compound	case	theory	remark	result
Si(100)-(2×1)-H with singly H-terminated dimer atoms	reaction Si-H* + SiH2I2 → Si-SiH2I* + HI (ligand exchange on a hydrogen-ended surface), 1.18 nm² surface cell	rev-vdW-DF2//r²SCAN+rVV10	not checked against measurements	adsorption energy before reaction (negative if bound) -0.38 eV; reaction energy (from the separated reactants to the separated products) 0.35 eV; reaction energy (from the separated reactants to the adsorbed products, before desorption) 0.14 eV; desorption energy of the gaseous product 0.21 eV
chlorinated α-Al2O3(0001), with 5.1 terminal Cl and 5.1 bridging OH per nm²	etch step *AlCl + *OH + HCl(g) → *AlCl-Cl + H2O(g) (HCl turning OH into H2O), 1.37 nm² cell	r²SCAN+rVV10	not checked against measurements	adsorption energy before reaction (negative if bound) -0.19 eV; reaction energy (from the separated reactants to the separated products) 1.15 eV
α-cristobalite SiO2(101) with 4.9 single silanols per nm²	reaction O-Sn(NMe2)3* + H → O-Sn(NMe2)2(NMeCH2)* + H2 (hydrogen abstraction by a radical; following O-H* + Sn(NMe2)4 → O-Sn(NMe2)3* + HNMe2; the grafted Sn is bonded to one O of the surface), 1.63 nm² cell	rev-vdW-DF2//r²SCAN+rVV10	not checked against measurements	adsorption energy before reaction (negative if bound) -0.18 eV; reaction energy (from the separated reactants to the separated products) -0.76 eV; reaction energy (from the separated reactants to the adsorbed products, before desorption) -0.79 eV; desorption energy of the gaseous product 0.03 eV
(110) CuCl	ligand transfer Cl* + CF3COOH → CF3COO* + HCl, which hands CF3COO to a top Cu atom (originally bonded to 3 Cl), 1.60 nm² surface cell	HSE06-D3(BJ)//r²SCAN+rVV10	not checked against measurements; the whole slab distorted, so it may not be the real surface	adsorption energy before reaction (negative if bound) -0.63 eV; reaction energy (from the separated reactants to the separated products, in the surface's lowest form found) 1.04 eV
otherwise H-covered 4H-SiC(000-1) with bilayer steps	reaction PH3(g) → PH2* + H* (dissociative adsorption) at two neighbouring atoms of a step's edge (bare Si and bare Si), 2.62 nm² cell	rev-vdW-DF2//r²SCAN+rVV10	not checked against measurements; a structure isn't fully relaxed; its electronic state is in doubt	adsorption energy before reaction (negative if bound) -0.77 eV; reaction energy (from the separated reactants to the product) -3.07 eV
β-Si₃N₄(0001) terminated with 6.0 NH₂ and 6.0 NH groups per nm²	reaction N-H* + Ti(OiPr)4 → N-Ti(OiPr)3* + iPrOH (first ligand exchange), 1.50 nm² surface cell	HSE06-D3(BJ)//r²SCAN+rVV10	not checked against measurements	adsorption energy before reaction (negative if bound) -1.08 eV; reaction energy (from the separated reactants to the separated products) -0.16 eV; reaction energy (from the separated reactants to the separated products, at the best site found) -0.28 eV; reaction energy (from the separated reactants to the adsorbed products, before desorption) -0.57 eV; desorption energy of the gaseous product 0.41 eV
otherwise H-passivated Si(110) surface	reaction PH3(g) → PH2* + H* (dissociative adsorption; PH2 goes to the Si atom and H to the Ge atom) at two bonded surface atoms (bare Si and bare Ge), 1.25 nm² surface cell	HSE06-D3(BJ)//r²SCAN+rVV10	not checked against measurements	adsorption energy before reaction (negative if bound) -1.24 eV; reaction energy (from the separated reactants to the product) -2.10 eV
amorphous InGaZnO4 with 6.9 OH per nm²	reaction O-H* + Si(OEt)4 → O-Si(OEt)3* + EtOH (first ligand exchange), 1.16 nm² cell	ωB97M-V//r²SCAN+rVV10	not checked against measurements; a more strongly bound state lies off this path; one patch of a glass that a learned potential made	adsorption energy before reaction (negative if bound) -1.29 eV